| compound | symmetry | method | remark | enthalpy of formation [eV atom⁻¹] | expt. |
|---|---|---|---|---|---|
| ordered BaMg1.5Zn0.5 | R-3m | DFT (LDA) | - | -0.1 | - |
| AgCNO | P2_1/m | DFT (LDA) | doubtful: it relaxed to a cell whose proportions differ from the given one's by over 8% | -0.3 | formation enthalpy -21.2 kcal/mol (cyanate, single crystal) |
| Al6MoTi4W | C2/m | DFT (LDA) | doubtful: it includes the strain energy of another functional's geometry | -0.3 | - |
| C2MgO6Pb | R-3 | DFT-HSE06 | - | -1.8 | - |
| InMg2SrZn | I4mm | DFT (LDA) | - | -0.3 | - |
| F6FeLa | Fm-3m | DFT-r2SCAN | - | -3.5 | - |
| In2C3N6 | R32 | DFT-r2SCAN | - | 0.0 | - |
| PtRu2 | P-6m2 | DFT-HSE06 | - | 0.1 | - |
| GeMg6O8 | Fm-3m | DFT-r2SCAN | - | -2.8 | - |
| Cu3Nb | I4/mmm | LAK | doubtful: it includes the strain energy of another functional's geometry | 0.1 | - |
| MgRh5 | R32 | PET-OMat-S (machine-learned potential) | - | -0.1 | - |
| ordered W0.5Mo0.5Si2 | P4/mmm | r2SCAN+SOC | - | -0.4 | - |
| As4Ge2KRb3 | Cm | DFT-PBEsol | - | -0.4 | - |
| CdZn2SeTe2 | I-4m2 | DFT-HSE06 | - | -0.7 | - |
| AsNaOSr2 | P4/mmm | DFT-r2SCAN | - | -1.8 | - |
| BaGa4 | I4/mmm | DFT (LDA) | - | -0.5 | - |
| Cl5Cs2Sc | P4/mmm | PET-OMat-S (machine-learned potential) | - | -2.3 | - |
| LaRu | Pm-3m | DFT-HSE06 | - | -0.1 | - |
| In2MoO8Sb | Cmmm | DFT-r2SCAN | not the ground state | -1.8 | - |
| AlCaGaS4 | P4/nbm | PET-MAD-S 1.6 (machine-learned potential) | - | -1.5 | - |
| AgCu2Pd | P4/mmm | DFT (LDA) | - | 0.0 | - |
| AlAs3Ga3Sb | P3m1 | optB88-vdW | - | -0.3 | - |
| CoPtZnZr | F-43m | MS-B86bl | - | -0.7 | - |
| Co2WSi3 | P-4m2 | optB86b-vdW | - | -0.4 | - |